Simulation summary

bare Mo(110), band of the C-H stretch of CH3 bonded to Mo and Si (the highest in wavenumber of 3 such; 2 modes per cell) at the reacting site after the step SiHMe3 → SiMe3* + H*, 1.1 nm² cell by DFT-PBEsol (remark: not checked against measurements; the product may have lower forms) -> IR band intensity per simulation cell (electric field along the surface normal) 2.9 km/mol
cubic (zinc-blende) ZnS(110) with H₂S adsorbed two-thirds molecularly and one-third dissociatively as SH and H, at one molecule per surface Zn site, band of the S-H stretch of weakly hydrogen-bonded SH2 bonded to Zn (the 2nd highest in wavenumber of 4 such; one mode per cell), cell covering 1.2 square nanometres by DFT-PBEsol (remark: not checked against measurements; rough, from few k-points) -> IR intensity per cell summed over both in-plane directions 540 km/mol
hydroxylated alpha-Al₂O₃ (0001) carrying 15.3 × 10¹⁴ bridging OH/cm², band of the symmetric Si-C stretch of CH3 bonded to Si (one mode per cell) at the reacting site before the step O-SiMe3* + Al2Me6 → O-Al2Me5* + SiMe4 (earlier: SiMe3(NMe2) binds at O-H and loses NMe2 as HNMe2), cell covering 1.4 square nanometres by r²SCAN+rVV10 (remark: not checked against measurements) -> IR band intensity per simulation cell (electric field along the surface normal) 10 km/mol
Q³ α-cristobalite SiO₂(101) surface (4.9 SiOH nm⁻²), band of the antisymmetric Si-O stretch of O bonded to two Si (one mode per cell) at the reacting site before the step O-SiH3* + H2O → O-SiH2(OH)* + H2 (earlier: SiH3(NiPr2) binds at O-H and loses NiPr2 as HNiPr2), cell covering 1.6 square nanometres by DFT-PBEsol (remark: not checked against measurements) -> IR band intensity per simulation cell (electric field along the surface normal) 240 km/mol
(0001) surface of β-Si₃N₄ bearing 6.0 NH₂ and 6.0 NH per square nanometer, band of the antisymmetric N-H stretch of weakly hydrogen-bonded NH2 bonded to Si (2 modes per cell) at the reacting site after the step N-H* + SiPh(OMe)3 → N-SiPh(OMe)2* + MeOH, cell covering 1.5 square nanometres by DFT-PBEsol (remark: not checked against measurements; the product may have lower forms) -> IR band intensity per simulation cell (electric field along the surface normal) 30 km/mol
Ru(0001), with a quarter layer of O in hcp hollows (2×2), band of the symmetric C-H stretch of CH3 bonded to Ru (one mode per cell) at the reacting site after the step Pt(MeCp)Me3 → Pt(MeCp)Me2* + Me*, cell covering 1.0 square nanometres by r²SCAN+rVV10 (remark: not checked against measurements; the product may have lower forms) -> IR band intensity per simulation cell (electric field along the surface normal) 4.1 km/mol
a-InGaZnO₄ (6.9 OH/nm²), band of the Ga-O stretch of O bonded to Ga and Si (mixed with the Si-O stretch of O bonded to Ga and Si; one mode per cell) at the reacting site before the step O-SiH3* + H2O → O-SiH2(OH)* + H2 (earlier: SiH3(NiPr2) binds at O-H and loses NiPr2 as HNiPr2), cell covering 1.2 square nanometres by DFT-PBEsol (remark: not checked against measurements; one small patch, and a learned potential made the glass) -> IR band intensity per simulation cell (electric field along the surface normal) 5.4 km/mol
pristine Si(001)(2×1), band of the antisymmetric Ge-H stretch of GeH3 bonded to Si (one mode per cell) at the reacting site after the step GeH4(g) → GeH3* + H* (at the two atoms of one dimer (bare Si and bare Sn)), cell covering 2.4 square nanometres by r²SCAN+rVV10 (remark: not checked against measurements; the product may have lower forms) -> IR band intensity per simulation cell (electric field along the surface normal) 0.1 km/mol
clean (111) surface of rhodium, band of the bend of CH bonded to two C and Rh (mixed with the C-C stretch of CH bonded to two C and Rh; the 4th highest in wavenumber of 6 such; 2 modes per cell) at the reacting site before the step C5H5* + H* → CpH (earlier: CpH dissociates at a bond to H), cell covering 1.0 square nanometres by r²SCAN+rVV10 (remark: not checked against measurements) -> IR band intensity per simulation cell (electric field along the surface normal) 0.1 km/mol
adsorbate-free hexagonal La₂O₃(0001), band of the rock of CH3 bonded to N (mixed with the antisymmetric N-C stretch of CH3 bonded to N; the 3rd highest in wavenumber of 4 such; one mode per cell) at the reacting site after the step SiMe3(NMe2) → SiMe3* + NMe2*, cell covering 1.2 square nanometres by DFT-PBEsol (remark: not checked against measurements; the product may have lower forms; rough, from few k-points) -> IR intensity per cell summed over both in-plane directions 13 km/mol
clean (110) surface of tungsten, band of the rock of CH3 bonded to Si (mixed with the rock of CH3 bonded to Si and W; the higher in wavenumber of 2 such; one mode per cell) at the reacting site after the step SiMe3(NMe2) → SiMe3* + NMe2*, cell covering 1.1 square nanometres by rev-vdW-DF2 (remark: not checked against measurements; the product may have lower forms) -> IR band intensity per simulation cell (electric field along the surface normal) 0.0 km/mol
amorphous HfO2 with 6.7 OH per nm², band of the Hf-O stretch of OH bonded to two Hf (one mode per cell) at the reacting site after the step O-H* + MoO2Cl2 → O-MoO2Cl* + HCl, 1.2 nm² cell by DFT-PBEsol (remark: not checked against measurements; one small patch, and a learned potential made the glass; the product may have lower forms; less sure, as it couples to atoms that were held) -> IR band intensity per simulation cell (electric field along the surface normal) 9.6 km/mol
clean (111) surface of iridium, band of the umbrella of CH3 bonded to Ir (one mode per cell) at the reacting site after the step Pt(MeCp)Me3 → Pt(MeCp)Me2* + Me*, cell covering 1.0 square nanometres by DFT-PBEsol (remark: not checked against measurements; other bonds also changed, which the equation doesn't show; the product may have lower forms) -> IR band intensity per simulation cell (electric field along the surface normal) 0.6 km/mol
(2×1)-reconstructed Ge(100) surface with each dimer capped by one OH and one H and all OH on the same side of the row, band of the Ge-O stretch of O bonded to Ge and Hf (mixed with the Hf-O stretch of O bonded to Ge and Hf; the lower in wavenumber of 2 such; one mode per cell) at the reacting site after the step O-H* + Hf(NMe2)4 → O-Hf(NMe2)3* + HNMe2, cell covering 1.3 square nanometres by DFT-PBEsol (remark: not checked against measurements; another conformer than in r2SCAN+rVV10; the product may have lower forms) -> IR band intensity per simulation cell (electric field along the surface normal) 0.2 km/mol
hydroxylated m-ZrO₂(-111) with 4.5 bridging OH/nm², band of the O-H stretch of weakly hydrogen-bonded OH bonded to two Zr (one mode per cell) at the reacting site after the step O-H* + HfCl4 → O-HfCl3* + HCl, cell covering 1.3 square nanometres by DFT-PBEsol (remark: not checked against measurements; the product may have lower forms; rough, from few k-points) -> IR intensity per cell summed over both in-plane directions 67 km/mol
clean (10-10)-oriented AlN, band of the rock of NH2 bonded to Al and N (mixed with the twist of NH2 bonded to Al and N; one mode per cell) at the reacting site after the step N2H4(g) → N2H3* + H* (at two bonded surface atoms (bare Al and bare N)), cell covering 1.2 square nanometres by rev-vdW-DF2 (remark: not checked against measurements; the product may have lower forms) -> IR band intensity per simulation cell (electric field along the surface normal) 0.1 km/mol